[HSE06 (partly with r2SCAN force constants) + T-matrix and Boltzmann transport] 4H-SiC, lithium-on-silicon substitution (Li_Si), 4H, Si(k) site, q = -3, defect concentration 1×10²⁰ cm⁻³, T = 300 K, RTA, free-carrier scattering neglected (remark: the same calculation in r2SCAN missed its lab check on dopants that give free carriers; the defect's scattering is probably a little low): 50% accumulation frequency of the lattice thermal conductivity = 3.9 THz, mean free path below which phonons carry 50% of the heat = 940 nm